Computed values

We ran r2SCAN+rVV10 on a free-standing Hf0.5Zr0.5O2 slab (parent phase: non-polar orthorhombic Pbcn, orientation: (110), cation layers: 6) (5.0 x 5.7 x 5.2 Å reference cell for hkl, interleaved Hf and Zr planes, uncovered surfaces) (remark: not checked against measurements) and found that its E_surf (mean of both faces) is 1.75 J/m², its ΔE vs. bulk monoclinic (P21/c) is 489.6 meV per cation, its parent-crystal ΔE vs. bulk monoclinic (P21/c) is 131.8 meV per cation and its absolute value of the vacuum-level discontinuity across the film is 0.01 eV.
When a polar o-phase (Pca21) ZrO2 (110) film with 8 layers of metal ions and vacuum on both sides (polar axis along c, each face with 1 × (2 N substituted for 3 O) per 37 Å² surface cell) is calculated with r2SCAN+rVV10 (remark: not checked against measurements), the E_surf (mean of both faces, relative to the crystal and free NH3 and H2O at 0 K) is 3.88 J/m², the ΔE vs. bulk m-phase (P21/c) and free NH3 and H2O at 0 K is 1159.3 meV per cation, the parent-crystal ΔE vs. bulk monoclinic (P21/c) is 34.8 meV per cation, the net energy cost per swap of 3 O in the bare film for 2 N, supplied by NH3 with loss of H2O (negative if downhill) is 4.624 eV, the absolute value of the vacuum-level discontinuity across the film is 0.01 eV and the ionization energy shift with respect to the bare film (referenced to the bulk band edge, average of both faces) is -0.16 eV.
We ran r2SCAN+rVV10 on a vacuum-separated HfO2 (001) slab containing 6 cation layers and constructed from the monoclinic structure (space group P21/c) (uncovered surfaces, 1×2 periodic cell) (remark: not checked against measurements) and found that its E_surf (mean of both faces) is 1.96 J/m², its ΔE vs. bulk monoclinic (P21/c) is 536.1 meV per cation and its absolute value of the vacuum-level discontinuity across the film is 0.00 eV.